Simulation summary

With r2SCAN+DMFT at 600 K with a fixed double counting, paramagnetic, we obtain for Co12H7Rh13 (R-3m, No. 166) (double counting: fixed, bands: r2scan, kelvin: 600) a paramagnet's gap by DMFT of 0.0 eV, a paramagnet's largest lasting local moment along one axis by DMFT of 0.77 μB and a largest instantaneous local moment along one axis by DMFT of 1.63 μB.